{"compound": "MgPbHg2Te4", "space_group": "I-42m", "method": "DFT (PBEsol)", "lowest optical phonon at the zone centre (negative if imaginary) [cm⁻¹]": 14.76}
{"compound": "CH8N4O4Te", "space_group": "P-1", "method": "rVV10", "lowest optical phonon at the zone centre (negative if imaginary) [cm⁻¹]": 41.70}
{"compound": "SnSi5N8", "space_group": "I-4", "system": "on the lattice of GeSi5N8", "method": "DFT (PBEsol)", "lowest optical phonon at the zone centre (negative if imaginary) [cm⁻¹]": 126.8, "mean electronic relative permittivity": 4.954, "long-wavelength refractive index (mean over directions)": 2.226, "birefringence (extraordinary less ordinary index)": -0.003}
{"compound": "CS2", "space_group": "Pnma", "system": "at 1.5 GPa", "method": "r2SCAN+D3(BJ)", "lowest optical phonon at the zone centre (negative if imaginary) [cm⁻¹]": 31.56}
{"compound": "RuAuCd2In2", "space_group": "P4/mmm", "method": "MACE-MPA-0 (machine-learned potential)", "lowest optical phonon at the zone centre (negative if imaginary) [cm⁻¹]": 15.08}
{"compound": "Ag2UF6", "space_group": "P-62m", "method": "DFT (PBEsol)", "lowest optical phonon at the zone centre (negative if imaginary) [cm⁻¹]": 20.96}
{"compound": "Mg3TeSe2", "space_group": "Immm", "method": "WC", "lowest optical phonon at the zone centre (negative if imaginary) [cm⁻¹]": 77.70}
{"compound": "Ba4Pd4Li3AuZn4", "space_group": "R3m", "method": "PET-OMat-S (machine-learned potential)", "lowest optical phonon at the zone centre (negative if imaginary) [cm⁻¹]": 46.95}
{"compound": "Zr2TiS3Se3", "space_group": "R3", "method": "PET-MAD-S 1.6+D3(BJ) (machine-learned potential)", "lowest optical phonon at the zone centre (negative if imaginary) [cm⁻¹]": 63.15}
{"compound": "carbon oxysulfide", "space_group": "R3m", "system": "at 3 GPa", "method": "HSE06+D3", "lowest optical phonon at the zone centre (negative if imaginary) [cm⁻¹]": 141.4}
{"compound": "La2Pt2In", "space_group": "P4/mbm", "method": "SevenNet-0 (machine-learned potential)", "lowest optical phonon at the zone centre (negative if imaginary) [cm⁻¹]": 28.07}
{"compound": "C28H18N2O2", "space_group": "P21/c", "system": "at 4.5 GPa", "method": "rVV10", "lowest optical phonon at the zone centre (negative if imaginary) [cm⁻¹]": 25.86}
{"compound": "Ga2Al4P3Sb3", "space_group": "P-4m2", "system": "P-4m2 order with 22% unlike pairs", "method": "PET-MAD-S 1.6 (machine-learned potential)", "lowest optical phonon at the zone centre (negative if imaginary) [cm⁻¹]": 50.41}
{"compound": "Rb2SI4", "space_group": "I4/mmm", "method": "DFT (PBEsol)", "lowest optical phonon at the zone centre (negative if imaginary) [cm⁻¹]": 20.13, "mean electronic relative permittivity": 4.381, "long-wavelength refractive index (mean over directions)": 2.093}
{"compound": "Hf4CN3", "space_group": "C2/c", "method": "PET-OMAD-S (machine-learned potential)", "lowest optical phonon at the zone centre (negative if imaginary) [cm⁻¹]": 123.5}
{"compound": "CrCo4Ga3", "space_group": "P4/mmm", "method": "DFT (PBEsol)", "lowest optical phonon at the zone centre (negative if imaginary) [cm⁻¹]": 103.6}
{"compound": "FrCu3S2", "space_group": "P-3m1", "method": "DFT (PBEsol)", "lowest optical phonon at the zone centre (negative if imaginary) [cm⁻¹]": 51.26, "mean electronic relative permittivity": 5.345, "long-wavelength refractive index (mean over directions)": 2.312}
{"compound": "C11H7AuIN", "space_group": "P-1", "system": "at 8 GPa", "method": "r2SCAN+D3(BJ)", "lowest optical phonon at the zone centre (negative if imaginary) [cm⁻¹]": 27.98}
{"compound": "InGa3AlSb5", "space_group": "Cm", "method": "PET-MAD-S 1.6 (machine-learned potential)", "lowest optical phonon at the zone centre (negative if imaginary) [cm⁻¹]": 29.30}
{"compound": "Zr3Rh", "space_group": "Pm-3n", "method": "DFT (r2SCAN)", "lowest optical phonon at the zone centre (negative if imaginary) [cm⁻¹]": 78.07}
{"compound": "Ca3Mn2FeO9", "space_group": "P3m1", "method": "MACE-MPA-0 (machine-learned potential)", "lowest optical phonon at the zone centre (negative if imaginary) [cm⁻¹]": -179.2}
{"compound": "TiNi7", "space_group": "P-6m2", "method": "DFT (r2SCAN)", "remark": "doubtful", "lowest optical phonon at the zone centre (negative if imaginary) [cm⁻¹]": 135.2}
{"compound": "GeH3Br", "space_group": "Cmc21", "method": "PBEsol+D3(BJ)", "lowest optical phonon at the zone centre (negative if imaginary) [cm⁻¹]": 43.35}
{"compound": "C30H32N2O2", "space_group": "P-1", "system": "at 3 GPa", "method": "HSE06+D3(BJ)", "remark": "doubtful: the cell isn't fully relaxed", "lowest optical phonon at the zone centre (negative if imaginary) [cm⁻¹]": 59.57}
{"compound": "CdZn2HgS4", "space_group": "I-4", "method": "Stillinger-Weber (force field)", "lowest optical phonon at the zone centre (negative if imaginary) [cm⁻¹]": 102.9}
{"compound": "CoPd2", "space_group": "I4/mmm", "method": "DFT (PBEsol)", "lowest optical phonon at the zone centre (negative if imaginary) [cm⁻¹]": 130.4}
{"compound": "La2NiCuSi4", "space_group": "Amm2", "method": "MACE-MPA-0 (machine-learned potential)", "lowest optical phonon at the zone centre (negative if imaginary) [cm⁻¹]": 59.24}
{"compound": "TiAuNiGa", "space_group": "F-43m", "method": "DFT (PBEsol)", "lowest optical phonon at the zone centre (negative if imaginary) [cm⁻¹]": 68.06}
{"compound": "Ca2MgAsN", "space_group": "P4/mmm", "method": "hybrid DFT (HSE06)", "lowest optical phonon at the zone centre (negative if imaginary) [cm⁻¹]": 44.66}
{"compound": "LaCuAl4Ge2", "space_group": "R-3m", "method": "DFT (PBEsol)", "lowest optical phonon at the zone centre (negative if imaginary) [cm⁻¹]": 64.93}
{"compound": "NiAgCuAl", "space_group": "Pmmm", "method": "MACE-MPA-0 (machine-learned potential)", "lowest optical phonon at the zone centre (negative if imaginary) [cm⁻¹]": 92.22}
{"compound": "Ru9Pt", "space_group": "P-6m2", "method": "DFT (PBEsol)", "lowest optical phonon at the zone centre (negative if imaginary) [cm⁻¹]": 51.52}